First-principles data

Li2SiO3 (Cmc21), temperature: 300; Boltzmann equation in r²SCAN; average lattice thermal conductivity at 300 K from the Boltzmann transport equation with r2SCAN 13.26 W m⁻¹ K⁻¹; r2SCAN phonon thermal conductivity κ_ph in the direction of poorest heat conduction at 300 K 11.2 W m⁻¹ K⁻¹; κ_L anisotropy (max/min) at 300 K from the r²SCAN phonon BTE 1.41; average phonon linewidth-to-frequency ratio at 300 K from the Boltzmann transport equation with r2SCAN 1.41 %; relative coherence contribution to the lattice thermal conductivity at 300 K (BTE, r2SCAN) 3.52 %
monoclinic Cs3RbPb2Ge2 (C2); r²SCAN+rVV10; signed distance to the hull of all other phases (positive above) 26 meV/atom
ZnCl2 (Ibam), (110) surface; r²SCAN+rVV10; ionization potential 8.04 eV
monoclinic MnPtO4 (P21/c); r²SCAN+U; cell volume per atom 10.7 Å3/atom
Fe8Co3Au (P4/mmm), start: r²SCAN; G0W0 from r²SCAN; G0W0 electron lifetime at 2 eV 4.7 fs; electron λ_inel (2 eV, G₀W₀) 1.1 nm; G0W0 quasiparticle lifetime of holes 2 eV below the Fermi level 8.7 fs; inelastic mean free path (IMFP) of 2 eV holes from G₀W₀ 1.0 nm; electron λ_inel (5 eV, G₀W₀) 1.2 nm; ratio of majority-spin to minority-spin electron inelastic mean free paths at 2 eV (G0W0) 41.8
Li6BiTe2 (P-3m1); r²SCAN+D4; shear modulus 7 GPa; Young's modulus E 20 GPa
tetragonal Mg6Be24Se25S5 (P-4m2); r²SCAN+rVV10; cell volume per atom 18.1 Å3/atom
tetragonal Cu2HgSiS4 (I-4); HSE06; formation energy per atom -0.51 eV atom⁻¹